open-framework Si (Si24), substitutional Zn (site 1 of 3), sublattice concentration 1/60 / DFT-LDA (remark: doubtful: the moment doesn't fit the electron count, so bands are partly filled on this k-mesh) / net spin magnetic moment per cell: 0.961 μB / largest on-site spin moment: 0.405 μB
hexagonal FrYO2 (space group P63/mmc), neutral Fr monovacancy, 32-atom host supercell / r2SCAN+D3(BJ)-ATM / net spin magnetic moment per cell: 0.938 μB / largest on-site spin moment: 0.077 μB
tetragonal ordered Ga0.25Al0.75N (space group P-4m2), neutral N monovacancy (next to 2 Al and 2 Ga), 32-atom host supercell / r²SCAN (remark: doubtful) / net spin magnetic moment per cell: 0.500 μB / largest on-site spin moment: 0.019 μB
rhombohedral MnCu2TeO6 (space group R3), neutral Mn antisite on the Cu site (6-fold site), 40-atom host supercell / N12 / net spin magnetic moment per cell: 10 μB / largest on-site spin moment: 2.599 μB
trigonal GeSb4Te7, Ge-site Ni, sublattice concentration 1/4 / optB86b-vdW+U / net spin magnetic moment per cell: 1.999 μB / largest on-site spin moment: 1.408 μB
orthorhombic NaCuTiS3 (space group Pnma), Cu-site Ni, sublattice concentration 1/8 / r2SCAN+rVV10 / net spin magnetic moment per cell: 1 μB / largest on-site spin moment: 0.726 μB
CaSc2MoO6 (space group R3), Cl substituting for O (4-fold site), 1 in 24 / r2SCAN+rVV10 / net spin magnetic moment per cell: 9 μB / largest on-site spin moment: 1.817 μB
trigonal ordered Ga0.5Al0.5As (space group P3m1), neutral As monovacancy (site 5 of 6), 48-atom host supercell / DFT-LDA (remark: doubtful: the moment doesn't fit the electron count, so bands are partly filled on this k-mesh) / net spin magnetic moment per cell: 0.556 μB / largest on-site spin moment: 0.123 μB